Cl-covered InP(110) at a coverage of 8.2 Cl atoms/nm², starting from the clean surface, A = 1.47 nm² per surface cell by r2SCAN+rVV10 (remark: a rebuilt layer, which a real surface needn't reach; from a provisional projection) -> average In-P back-bond ICOHP before surface modification (bonds that stay intact, surface In that receives 1 added Cl) -4.71 eV, final-state average ICOHP of the unbroken back bonds to P of surface In atoms having 1 added Cl neighbours -4.15 eV